DFT results

* W-site Rh in free-standing 2H-WSe$_{2}$ single layer: dielectric-dependent range-separated hybrid r2SCAN stable charge state at midgap Fermi level 0.00 e, largest stable q (signed) 1 e, lowest thermodynamically stable charge state -1 e
* gas-phase dissociative electron attachment e⁻ + AcOEt → CH3CH2OCO + CH3⁻, parent molecule: ethyl acetate: ωB97M-V//ωB97X-D3(BJ) (remark: not checked against measurements) thermochemical threshold at 0 K 3.98 eV
* one Ne atom on unsupported monolayer graphene containing a six-atom ring vacancy with substitutional N at its 6 edge sites: transition-state theory on rev-vdW-DF2 on r2SCAN+rVV10 geometries (remark: not checked against measurements; rough, by a factor of ten or more; no tunnelling) log10 of the through-sheet barrier-crossing rate (s⁻¹ per pore, from the gas phase at 1 bar, 25 °C) 4.2, log10 of the through-sheet barrier-crossing rate (s⁻¹ per pore, from the gas phase at 1 bar, 400 °C) 5.7
* Si(100)(2×1) with two F atoms per dimer (one on each Si), etch step (*Si)2(*SiF)SnF + HF(g) → (*Si)2SnF2 + *SiHF (HF breaking the Sn-Si dimer bond; Sn in place of the reacting Si atom), simulation box with 1.18 nm² in-plane area: transition-state theory on HSE06-D3(BJ)//r2SCAN+rVV10 (remark: r2SCAN+rVV10 missed its lab check on barriers) log10 of the reaction rate per free site in s⁻¹ from the gas phase at 1 Torr and 25 °C -13.0, log10 of the reaction rate per free site in s⁻¹ from the gas phase at 1 Torr and 250 °C -6.2, log10 of the reaction rate per free site in s⁻¹ from the gas phase at 1 Torr and 600 °C -2.5, log10 of the rate constant in s⁻¹ for reaction from the adsorbed state at 25 °C -6.9, log10 of the rate constant in s⁻¹ for reaction from the adsorbed state at 250 °C 1.4
* Mo(C$_{6}$H$_{6}$)⁺ formation via neutral loss of CO from Mo(C$_{6}$H$_{6}$)(CO)⁺ in the gas phase: ωB97M-V//ωB97X-D3(BJ) (remark: not checked against measurements; far from the other functionals) ΔE$_{diss}$(0 K) 1.40 eV
* *CH$_{2}$OH → *HCHO + *H on CoSi$_{2}$(111) (Si-terminated): harmonic transition-state theory on RPBE//rev-vdW-DF2 decadic logarithm of the forward rate coefficient in s⁻¹ at 200 °C 3.8, decadic logarithm of the forward rate coefficient in s⁻¹ at 300 °C 5.3, decadic logarithm of the forward rate coefficient in s⁻¹ at 400 °C 6.3, log10 of the reverse rate constant in s⁻¹ at 300 °C, per site at unit coverages 4.2
* gas-phase dissociative ionization e⁻ + TaF5(PMe3) → TaF4(PMe3)⁺ + F + 2 e⁻: r2SCAN-D4//ωB97X-D3(BJ) (remark: not checked against measurements) thermochemical threshold at 0 K 12.20 eV
* intermetallic YPdGa (space group Pnma), r2SCAN cell and atomic positions, with c > a > b: LAK + Boltzmann transport with a constant mean free path (remark: the same calculation in r2SCAN missed its lab check) ordinary Hall coefficient for B ∥ a and ω$_{cτ}$ ≪ 1 at 295 K (R$_{H}$ < 0 for electrons) -1.88 ×10⁻¹⁰ m³/C, low-field ordinary Hall constant at 295 K for a field applied along the b direction (positive if hole-like) -2.93 ×10⁻¹⁰ m³/C, R$_{H}$ (ordinary, B → 0, B ∥ c, T = 295 K, negative if electron-like) -0.616 ×10⁻¹⁰ m³/C, direction-averaged initial slope dρ_H/dB of the ordinary Hall resistivity at 295 K (negative if electron-like) -1.81 ×10⁻¹⁰ m³/C
* clean Si(001)-(2×1), reaction Ge2H6(g) → Ge2H5* + H* (dissociative adsorption) at the two atoms of one dimer (bare Ge and bare Ge), slab model with a 2.36 nm² lateral cell: transition-state theory on HSE06-D3(BJ)//r2SCAN+rVV10 (remark: r2SCAN+rVV10 missed its lab check on barriers; a barrierless path may exist) log10 of the reaction rate per free site in s⁻¹ from the gas at 1 Torr and 400 °C 2.5, log10 of the reaction rate per free site in s⁻¹ from the gas at 1 Torr and 600 °C 2.3, log10 of the reaction rate per free site in s⁻¹ from the gas at 1 Torr and 800 °C 2.1, log10 of the reaction rate per free site in s⁻¹ from the gas at 1 Torr and 1000 °C 2.1, log10 of the rate constant in s⁻¹ from the adsorbed state at 400 °C 7.0, log10 of the rate constant in s⁻¹ from the adsorbed state at 600 °C 8.1
* aqueous-phase [CrO$_{2}$F$_{2}$(OH)]−, TBPY-5 geometry, singlet spin state: B3LYP-D4/C-PCM with no outer waters shortest bonded Cr–F distance 1.832 Å, length of the longest chromium–fluorine bond 1.872 Å, d(Cr–O$_{oxo}$) 1.574 Å, d(Cr–OH) 1.840 Å
* fluorine-doped silicate glass (SiOF) with 7 at% F (Si$_{36}$F$_{8}$O$_{68}$ supercell), one N2 molecule, energetically preferred site in one glass model, centered 2.98 Å from the nearest atom of the unperturbed network, closest approach N–F at 3.07 Å, guest at rest: r2SCAN+rVV10 (remark: the glass is a bond-switching model) highest harmonic frequency from the guest-only partial Hessian 2500 cm-1, 2nd highest harmonic normal-mode frequency of the gas species with the glass network fixed 110 cm-1, harmonic vibrational frequency of the guest's 3rd highest mode with the glass atoms frozen 100 cm-1, 4th highest harmonic eigenfrequency of the guest with the glass immobilised 80 cm-1, 5th highest harmonic eigenfrequency of the guest with the glass immobilised 70 cm-1
* Ne + Ni system (two neutral atoms in free space), lowest-lying state found, classical elastic scattering, repulsive part of the interaction, vs. relative kinetic energy: scalar-relativistic Hartree-Fock (remark: not checked against measurements) σ$_{m}$ at 100 eV 2.58 Å², σ$_{m}$ at 300 eV 1.44 Å², σ$_{m}$ at 1000 eV 0.679 Å², σ$_{m}$ at 3000 eV 0.315 Å²